Simulation summary

| Formula | Space group | experiment | Functional | Result |
|---|---|---|---|---|
| Y₃ThSb₄ | Cmmm, orthorhombic | - | r²SCAN+rVV10 | theoretical density 6.78 g cm⁻³; E_compound − E_competing phases 1 meV per atom; energy of cohesion 5.16 eV atom⁻¹; DOS(EF) 0.26 per eV per atom |
| silver(I) permanganate | P2₁/c, monoclinic | density 4.49 g/cm³ (298 K) | r²SCAN | theoretical density 4.66 g cm⁻³; E_compound − E_competing phases 75 meV per atom; energy of cohesion 3.90 eV atom⁻¹ |
| LiSr2Nb3O10 | I-4m2 | - | r²SCAN | theoretical density 4.82 g cm⁻³; E_compound − E_competing phases 38 meV per atom; energy of cohesion 6.35 eV atom⁻¹ |
| Ag₂HgGeTe₂S₂ | Fmm2, orthorhombic | - | r²SCAN+rVV10 | theoretical density 6.19 g cm⁻³; E_compound − E_competing phases 71 meV per atom; energy of cohesion 2.94 eV atom⁻¹ |
| HfSi | Cmcm | HfSi (FeB type, Pnma): density 10.27 g/cm³ | r²SCAN | theoretical density 10.18 g cm⁻³; E_compound − E_competing phases -82 meV per atom; energy of cohesion 6.41 eV atom⁻¹; DOS(EF) 0.22 per eV per atom |
| InAsSe | P21/m | - | r²SCAN+rVV10 | theoretical density 5.72 g cm⁻³; E_compound − E_competing phases 27 meV per atom; energy of cohesion 3.23 eV atom⁻¹ |
| Heusler Ni₂ZrSn | - | density 8.82 g/cm³ (MnCu2Al type (Heusler), X-ray density, X-ray powder diffraction) | r²SCAN | theoretical density 8.84 g cm⁻³; E_compound − E_competing phases 79 meV per atom; energy of cohesion 5.03 eV atom⁻¹; DOS(EF) 0.51 per eV per atom |
| MnP-type PdGe | Pnma | - | r²SCAN | theoretical density 9.21 g cm⁻³; E_compound − E_competing phases -27 meV per atom; energy of cohesion 4.41 eV atom⁻¹; DOS(EF) 0.25 per eV per atom |
| Ga₂SiS | I4̄2d, tetragonal | - | r²SCAN+rVV10 | theoretical density 3.89 g cm⁻³; E_compound − E_competing phases 55 meV per atom; energy of cohesion 3.81 eV atom⁻¹ |
| Na₂Sc₃Te₆ | C2/m, monoclinic | - | r²SCAN | theoretical density 4.63 g cm⁻³; energy of cohesion 3.86 eV atom⁻¹; DOS(EF) 0.206 per eV per atom |
| MgPd₅Hg₂ | Cmmm, orthorhombic | - | r²SCAN | theoretical density 12.20 g cm⁻³; E_compound − E_competing phases -1 meV per atom; energy of cohesion 3.25 eV atom⁻¹; DOS(EF) 0.31 per eV per atom |
| Ga₁₁Si₃₆C₃₆SbN₁₂ | Cm, monoclinic | - | r²SCAN | theoretical density 4.07 g cm⁻³; E_compound − E_competing phases 110 meV per atom; energy of cohesion 5.90 eV atom⁻¹ |